DFT results

amorphous TiO₂ with 4.1 OH per 100 Å² of surface, reaction [C4H9S]* + MoO2Cl2 → Cl* + [C4H9S]MoO2Cl at a full inhibitor layer of butanethiol (bound by BuSH + OH* → C4H9S* + H2O; 2.7 per nm²), 1.46 nm² of surface per supercell
functional: optB88-vdW//r2SCAN+rVV10
remark: not checked against measurements; one patch of a glass that a learned potential made
reaction energy to the fully separated products, referenced to the separated reactants: 0.29 eV

reaction Ti(CH3CH(CH3)O)4(NH2)* → Ti(CH3CH(CH3)O)4(NH)* + H* on N/Ti-terminated TiN(100)
functional: optB88-vdW//rev-vdW-DF2
remark: this method puts whole depositions too far uphill
ΔE_rxn (species adsorbed separately): 0.88 eV

clean Mo(110), reaction MoO2Cl2 → MoO2Cl* + Cl* at a full inhibitor layer of (dimethylamino)trimethylsilane (bound by SiMe3(NMe2) → SiC5H14N* + ½ H2; 2.0 per nm²), 1.54 nm² of surface per supercell
functional: r2SCAN+rVV10
remark: not checked against measurements; the inhibitors move aside, over an unknown barrier
ΔE, separated reactants → adsorbed products: -5.48 eV

the reaction SiCl3OC(CH3)(CHC(CH3)(O))* → SiCl2OC(CH3)(CHC(CH3)(O))* + Cl* on Si-terminated IrSi(011) (axes b < a < c)
functional: r2SCAN+rVV10//rev-vdW-DF2
remark: not checked against measurements; a lower, chelated state may have been missed
ΔE_rxn (species adsorbed separately): -1.44 eV

bare C54 TiSi₂(001) surface, reaction Hf(NMe2)4 → Hf(NMe2)3* + NMe2* (Hf(NMe2)4 = tetrakis(dimethylamido)hafnium) at a full inhibitor layer of butanal (bound by butanal → C4H7O* + H*; 3.8 per nm²), less one molecule per cell,, 1.57 nm² of surface per supercell
functional: optB88-vdW//r2SCAN+rVV10
remark: not checked against measurements; the inhibitors move aside, over an unknown barrier; the slab has a lower form
ΔE, separated reactants → adsorbed products: 0.28 eV

the reaction SiH2Br2* → SiHBr2* + H* on Si-terminated hexagonal MoSi2(10-11)
functional: RPBE//rev-vdW-DF2
remark: not checked against measurements; the surface itself rearranges
ΔE_rxn (species adsorbed separately): -0.45 eV

W(110) with 3.5 F per nm² on its terrace, etch step *WOF2 + *F → WOF3(g) (the W is an adatom, and takes F from the terrace), 1.13 nm² cell
functional: RPBE//r2SCAN+rVV10
remark: not checked against measurements
surface reaction energy before product desorption: -0.17 eV
ΔE_reaction (product adsorbed, most stable form found): -0.40 eV

the reaction CH3CH* → CH3* + CH* on Si-terminated tetragonal WSi2(112)
functional: rev-vdW-DF2
remark: not checked against measurements; the surface itself rearranges
ΔE_rxn (species adsorbed separately): -0.79 eV

the reaction Mo(CH3C(CH2)(CH3)N)((CH3)3CN)(N(CH3)2)2* → Mo((CH3)3CN)(N(CH3)2)2* + CH3C(CH2)(CH3)N* on Si-terminated Mo3Si(110)
functional: optB88-vdW//rev-vdW-DF2
remark: this method puts whole depositions too far uphill
ΔE_rxn (species adsorbed separately): -0.29 eV

hydroxylated ZrO₂(1̄11) in the monoclinic phase, with 4.5 bridging OH/nm², reaction Ru(tmm)(CO)3 → Ru(tmm)(CO)2* + CO (Ru(tmm)(CO)3 = tricarbonyl(trimethylenemethane)ruthenium) at a full inhibitor layer of aniline (bound by aniline + OH* → C6H6N* + H2O; 2.3 per nm²), less one molecule per cell,, 1.33 nm² of surface per supercell
functional: rev-vdW-DF2//r2SCAN+rVV10
remark: not checked against measurements
ΔE, separated reactants → adsorbed products: 0.48 eV
reaction energy to the fully separated products, referenced to the separated reactants: 0.33 eV

reaction Ru(C2H5)Cp(CO)2* + O* → Ru(C2H4)Cp(CO)2* + OH* on Ru(0001)
functional: r2SCAN+rVV10//rev-vdW-DF2
remark: this method puts whole depositions too far uphill
ΔE_rxn (species adsorbed separately): -0.86 eV

H₂O* + Cl* -> HCl* + OH* on Co (0001)
functional: RPBE//rev-vdW-DF2
remark: not checked against measurements
ΔE_rxn (species adsorbed separately): 1.17 eV

elementary step N(CH₃)₃* + * → CH₃N(CH₂)CH₃* + H* on Pt(111)
functional: RPBE//rev-vdW-DF2
remark: not checked against measurements
ΔE_rxn (species adsorbed separately): 0.00 eV

the reaction RhCl* → Rh* + Cl* on Si-terminated MnP-type RhSi(011) (axes b < a < c)
functional: RPBE//rev-vdW-DF2
remark: this method puts whole depositions too far uphill
ΔE_rxn (species adsorbed separately): -0.12 eV

amorphous HfO₂ with 6.7 OH per 100 Å² of surface, reaction O-H* + Hf(NMe2)4 → O-Hf(NMe2)3* + HNMe2 (Hf(NMe2)4 = tetrakis(dimethylamido)hafnium) at a full inhibitor layer of pyrrole (bound by pyrrole + OH* → C4H4N* + H2O; 3.3 per nm²), 1.19 nm² of surface per supercell
functional: r2SCAN+rVV10
remark: not checked against measurements; one patch of a glass that a learned potential made
ΔE, separated reactants → adsorbed products: -0.40 eV
reaction energy to the fully separated products, referenced to the separated reactants: -0.94 eV

the reaction Al(N(CH3)2)2(MeCp)* → Al(N(CH3)2)2* + (MeCp)* on Al/Sc-terminated Al3Sc(111)
functional: rev-vdW-DF2
remark: this method puts whole depositions too far uphill
ΔE_rxn (species adsorbed separately): -0.81 eV